Task: estimate the r2SCAN meta-GGA result for intermetallic TmAu (Cmcm).
Answer: width of the photon-energy range with hyperbolic dispersion 0.00 eV and interband ε2 averaged over 800–2500 nm 42

Task: estimate the r2SCAN meta-GGA result for MgNiGa (Imma).
Answer: width of the photon-energy range with hyperbolic dispersion 0.00 eV and interband ε2 averaged over 800–2500 nm 38

Q: What does r2SCAN meta-GGA give for intermetallic Ti6NiRh (I4/mmm)?
A: The width of the photon-energy range with hyperbolic dispersion is 0.00 eV and the interband ε2 averaged over 800–2500 nm is 51.

Q: What does r2SCAN meta-GGA give for the lanthanum yttrium nitride La5YN5 (C2/m)?
A: The width of the photon-energy range with hyperbolic dispersion is 0.12 eV and the interband ε2 averaged over 800–2500 nm is 2.9.

Task: estimate the r2SCAN meta-GGA result for Sc2Zn2Al (P4/mbm).
Answer: width of the photon-energy range with hyperbolic dispersion 0.00 eV and interband ε2 averaged over 800–2500 nm 29

Task: estimate the r2SCAN meta-GGA result for NaAmO2 (I41/amd).
Answer: width of the photon-energy range with hyperbolic dispersion 0.00 eV and interband ε2 averaged over 800–2500 nm 5.2

Q: What does r2SCAN meta-GGA give for EuCd(OH)2Cl2 (P3m1)?
A: The width of the photon-energy range with hyperbolic dispersion is 0.00 eV and the interband ε2 averaged over 800–2500 nm is 1.2.

Task: estimate the r2SCAN meta-GGA result for intermetallic Ag5Ga3 (P-4m2).
Answer: width of the photon-energy range with hyperbolic dispersion 0.00 eV and interband ε2 averaged over 800–2500 nm 59

Q: What does r2SCAN meta-GGA give for intermetallic Ba2AgIn4Sn3 (P-4m2)?
A: The width of the photon-energy range with hyperbolic dispersion is 0.00 eV and the interband ε2 averaged over 800–2500 nm is 35.

Q: What does r2SCAN meta-GGA give for Ca2Cu3InGa4 (P-4m2)?
A: The width of the photon-energy range with hyperbolic dispersion is 0.00 eV and the interband ε2 averaged over 800–2500 nm is 31.

Q: What does r2SCAN meta-GGA give for intermetallic La2MgIr3Al4 (P-4m2)?
A: The width of the photon-energy range with hyperbolic dispersion is 0.00 eV and the interband ε2 averaged over 800–2500 nm is 40.

Task: estimate the r2SCAN meta-GGA result for NiRh2 (P4/nmm).
Answer: width of the photon-energy range with hyperbolic dispersion 0.00 eV and interband ε2 averaged over 800–2500 nm 84